DFT results

In4AlAs5 in Cm / GGA-PBEsol / enthalpy of formation -0.24 eV/atom